NiNb in P21/m, on the lattice of NiHf by BEEF-vdW → electronic density of states near the Fermi level (within about 0.2 eV) 1.250 states/eV per atom, mean Fermi velocity ⟨v_F⟩ 1.779 10⁵ m/s